Calculated properties

r2SCAN with hybrid band edges gives Ge$_{0.6}$Al$_{0.4}$O$_{1.8}$ on GaN (remark: a learned potential made the glass; this method failed a lab check: barrier for electrons) an electron barrier of 1.449 eV.
r2SCAN+rVV10 predicts that Nd(0001) on top of Cu₂ZnGeS₄(110) has a shortest distance across of 2.70 Å and an interface dipole of -1.77 eV.
r2SCAN+rVV10 predicts that Ir(001) on top of Ti-terminated CaTiO$_{3}$(010) (remark: this method failed a lab check: a work of adhesion's change between two substrates) has a work of separation of 2.31 J/m², a work of adhesion (at most twice the metal's surface energy) of 2.31 J/m² and a contact angle of 110 degrees.
r2SCAN+rVV10 gives LaMg$_{2}$(111) on top of MoSe$_{2}$(0001) a shortest distance across of 2.79 Å and an interface dipole of -1.32 eV.
r2SCAN+rVV10 with HSE06 band edges gives P63/mmc PtSb(10-10) on Pm-3m K3OI(100) (remark: this method failed a lab check: a barrier's change between two metals on one substrate) an electron barrier of 0.17 eV and a hole barrier of 2.19 eV.
r2SCAN+rVV10 with HSE06 band edges gives Sn(100) on top of CaMoO$_{4}$(112) an electron barrier of 0.77 eV.
r2SCAN with HSE06 band edges predicts that the interface between Ru$_{2}$Si and H-terminated diamond(001) (remark: this method failed its lab check) has an electron barrier of 4.88 eV and a hole barrier of 0.42 eV.
r2SCAN+rVV10 with HSE06 band edges predicts that I4/mmm Rb2HgO2(110) on C2/c Nb2O5(100) has a valence offset (film less substrate) of 0.85 eV and a conduction offset (film less substrate) of 0.14 eV.
r²SCAN predicts that the interface between Eu and AlN(0001) has an interface energy of 1.14 J/m².
r2SCAN with hybrid band edges predicts that Al$_{0.7}$Zn$_{0.3}$O$_{1.35}$ on 4H-SiC (remark: a learned potential made the glass) has a hole barrier of 2.87 eV.
HSE06 gives substitutional In on the Ge site at the GeO$_{2}$/Ge(001) interface (1.55×10¹⁴ per cm²) (remark: a nearly equal site gives another shift; energies inside the insulator are largely the cost of charging the slab; a lone dopant may differ; an idealized interface; this method failed its lab check) an energy relative to the main interface site (in place of Ge, in the interior of Ge) of 0.19 eV, an energy relative to the main interface site (in place of Ge, in the second atomic layer of Ge) of 0.00 eV and an energy relative to the main interface site (in place of Ge, in the first atomic layer of Ge) of 0.20 eV.
HSE06 with spin–orbit coupling gives the In$_{0.1875}$Al$_{0.8125}$P$_{0.875}$Sb$_{0.125}$/GaAs heterojunction, (001) orientation, at the in-plane lattice constant of GaAs an electron barrier from the first layer into the second of 0.047 eV, a hole barrier from the first layer into the second of -0.536 eV, a calculated first layer's gap of 1.794 eV and a calculated second layer's gap of 1.304 eV.
r2SCAN+rVV10 predicts that Nd(0001) on top of SiO$_{2}$(101) (I-42d) has a shortest distance across of 2.43 Å and an interface dipole of -0.68 eV.
r²SCAN gives aluminum replacing silicon at the interface between TiN(001) and Si(001) (1.35×10¹⁴ per cm²) (remark: an idealized interface; this method failed its lab check) an electron barrier of 0.68 eV and a hole barrier of 0.10 eV.
r2SCAN+rVV10 predicts that a GaTe/MoSTe heterobilayer has a binding energy of 14.28 meV/Å², a spacing of 3.922 Å and an interface dipole of 0.034 eV.
r2SCAN+rVV10 gives SrMg$_{2}$Sb$_{2}$(10-11) on top of BeO(11-20) a work of separation of 0.35 J/m², a shortest distance across of 2.21 Å and an interface dipole of 0.50 eV.
r2SCAN+rVV10 with HSE06 band edges gives P63/mmc MoTe2(0001) on R-3m NaYS2(0001) a valence offset (film less substrate) of -0.48 eV and a conduction offset (film less substrate) of -2.46 eV.
HSE06 with spin–orbit coupling gives the AlN/Al$_{0.6875}$Ga$_{0.3125}$N heterojunction, (10−10) orientation, at the in-plane lattice constant of AlN an electron barrier from the first layer into the second of -0.486 eV, a calculated first layer's gap of 5.635 eV and a calculated second layer's gap of 4.865 eV.
r²SCAN predicts that a crystalline W$_{3}$AlN$_{4}$ gate electrode on HfSiO$_{4}$, with 4.5 interfacial O atoms per nm² (remark: a learned potential made the glass) has a work function of the parted electrode of 5.249 eV.
r²SCAN predicts that InP3 on 3C-SiC(110) has an interface energy of 2.07 J/m².
HSE06 with r2SCAN's spin-orbit shift gives GaS on HfSSe a calculated lower sheet's gap of 1.411 eV and a calculated upper sheet's gap of 3.297 eV.
r2SCAN with HSE06 band edges gives the interface between La$_{2}$Sb and Si(111) (remark: this method failed its lab check) an electron barrier of 0.25 eV and a hole barrier of 0.87 eV.
r2SCAN with HSE06 band edges predicts that the interface between Nb$_{3}$Ga$_{2}$ and Si(001) (remark: this method failed its lab check) has an electron barrier of 0.33 eV and a hole barrier of 0.79 eV.
r2SCAN+rVV10 gives Pm-3m PbTiO3(100) on I41/amd TiO2(112) a work of separation of 0.94 J/m², a shortest distance across of 2.12 Å and an interface dipole of 0.54 eV.
r2SCAN+rVV10 gives trigonal La$_{2}$O$_{3}$(0001) on top of YF$_{3}$(101) a work of separation of 1.19 J/m², a shortest distance across of 2.15 Å and an interface dipole of -0.69 eV.
r2SCAN+rVV10 predicts that Al(111) on top of IrO$_{2}$(110) (remark: this method failed its lab check) has a work of separation of 3.49 J/m², a work of adhesion (at most twice the metal's surface energy) of 2.06 J/m² and a contact angle of 0 degrees.
r2SCAN+rVV10 gives InSb(100) on top of MgSe$_{2}$(100) a work of separation of 0.65 J/m², a shortest distance across of 2.80 Å and an interface dipole of -0.35 eV.
r2SCAN with HSE06 band edges predicts that the interface between Ir$_{2}$P and 6H-SiC(000-1) (remark: this method failed its lab check) has an electron barrier of 0.93 eV and a hole barrier of 1.98 eV.
r2SCAN+rVV10 predicts that IrO$_{2}$(101) on top of AlInAs$_{2}$(100) [zincblende (110)] has a shortest distance across of 1.77 Å and an interface dipole of 0.43 eV.
r2SCAN+rVV10 gives W$_{5}$Si$_{3}$(101) on top of Ta$_{2}$O$_{5}$(100) a shortest distance across of 1.76 Å and an interface dipole of -0.27 eV.
r2SCAN+rVV10 gives Pm-3m PdCu3(111) on Fd-3m LaNi2(111) a shortest distance across of 2.52 Å and a contact potential of 1.53 eV.
r²SCAN gives Sb on the shared Ge/Si sublattice at the interface of PtSi(110) with Si$_{0.5}$Ge$_{0.5}$(111) (1.25×10¹⁴ per cm²) (remark: a lone dopant may differ; an idealized interface; this method failed its lab check) an energy relative to the main interface site (in place of Si, in the interior of Si0.5Ge0.5) of 1.09 eV, an energy relative to the main interface site (in place of Ge, in the interior of Si0.5Ge0.5) of 1.07 eV, an energy relative to the main interface site (in place of Si, in the sixth atomic layer of Si0.5Ge0.5) of 0.80 eV, an energy relative to the main interface site (in place of Si, in the third atomic layer of Si0.5Ge0.5) of 0.40 eV, an energy relative to the main interface site (in place of Ge, in the second atomic layer of Si0.5Ge0.5) of 0.16 eV and an energy relative to the main interface site (in place of Si, in the second atomic layer of Si0.5Ge0.5) of 0.11 eV.